(111)-oriented Mg<sub>2</sub>Rh<sub>6</sub>C surface (Fm-3m, cubic), 13.6 Å film / DFT-PBEsol / work function 4.81 eV